DFT (PBEsol) gives HfCuSn in P6₃mc ([11̄00] axis strained uniaxially by -1%) a lowest optical phonon at the zone centre (negative if imaginary) of 92.03 cm⁻¹.

DFT (PBEsol) gives Cd₂Zn₃Se₃TeS in Cm an elastic Debye temperature of 230.4 K.

EAM (force field) gives Fe₂PtPd in P4/mmm (+2.4% equibiaxial strain in (001)) an energy relative to the unstrained cell of 2.868 meV/atom and a mean in-plane stress, positive in tension of 0.682 GPa.

DFT (PBEsol) predicts that V₃SnC₂ in P6₃/mmc (remark: without LO-TO splitting) has a top optical phonon of 658 cm-1.

r2SCAN meta-GGA gives Al₂PTaO₈ in Cmmm (remark: doubtful: two programs disagree under PBEsol; without LO-TO splitting) a top optical phonon of 941 cm-1.

optPBE-vdW gives CaSn₂ in P3̄m1 ([112̄0] axis strained uniaxially by +4.5%) a volume of 31.3 Å³/atom.

HSE06+D3(BJ) gives VSeCl in C2/m an energy of formation of -1.09 eV/atom.

r2SCAN meta-GGA predicts that CrB-type YSi in Cmcm (-1.5% uniaxial strain along [010]) has a density of states within about 0.2 eV of the Fermi level of 0.473 states/eV per atom, a mean Fermi velocity of 4.789 10⁵ m/s, an energy relative to the unstrained cell of 3.130 meV/atom and a uniaxial stress, positive in tension of -3.127 GPa.

HSE06 hybrid DFT predicts that BaHAt in P4/nmm has a calculated band gap of 3.55 eV.

MACE-MPA-0 (machine-learned potential) gives Zn₅S₂Se₃ in Imm2 ([010] axis strained uniaxially by -2.4%) a volume of 22.0 Å³/atom.

r²SCAN+D3(BJ) gives CsLi₂AsBr₆ in R3̄ a calculated smallest direct gap of 3.481 eV.

HSE06 hybrid DFT gives InGaAl₄P₂As₄ in Cm a calculated band gap of 2.20 eV.

optB88-vdW predicts that InAl2N3 in P-3m1 has a volume of 9.9 Å³/atom.

MACE-MPA-0 (machine-learned potential) predicts that zinc-blende CdTe in F-43m (+1.6% uniaxial strain along [110]) has an energy relative to the unstrained cell of 0.942 meV/atom and a uniaxial stress, positive in tension of 0.512 GPa.

DFT-LDA predicts that CsAuS₃ in C2/c (remark: doubtful) has a hole mass (harmonic mean over directions) of 1.664 m_e.

HSE06 hybrid DFT predicts that HfCuPd₃Zn in R3m (at the lattice parameters of HfMn₃CuZn) has a calculated band gap of 0.00 eV.

optB88-vdW gives InGa₄As₂N₂Sb in Cm a density of states within about 0.4 eV of the Fermi level of 0.100 states/eV per atom.

r2SCAN meta-GGA gives MgCd₂O₃ in P3̄m1 (+0.75% equibiaxial strain in (0001)) (remark: without LO-TO splitting) a top optical phonon of 515 cm-1.

r²SCAN+D3(BJ)-ATM gives BeZn3S4 in P-43m a mean electron mass of 0.26 m_e.

r2SCAN meta-GGA gives Mo₃Cu in Cmmm (at the lattice parameters of V₃Cu) a mean distance to the nearest neighbour of 2.489 Å and a mean distance from the Mo site to its 14 nearest neighbours of 2.744 Å.

DFT (PBEsol) gives AgSn₄ in Ccce a density of 7.755 g/cm³, a mean distance to the nearest neighbour of 2.860 Å, a lattice constant a of 6.517 Å, a lattice constant b of 11.63 Å, a lattice constant c of 6.582 Å and a mean distance from the Ag site to its 8 nearest neighbours of 2.880 Å.

HSE06 hybrid DFT gives InGa₅AlSb₇ in R3m a calculated smallest direct gap of 0.632 eV.

r2SCAN meta-GGA gives Hf₃VN₄ in Pmm2 an electron-phonon coupling constant λ of 0.901 and an electrons' mean free path at 300 K of 2.185 nm.

r²SCAN+D3(BJ) gives TaSe₂ in R3̄m (remark: without LO-TO splitting) a top optical phonon of 269 cm-1.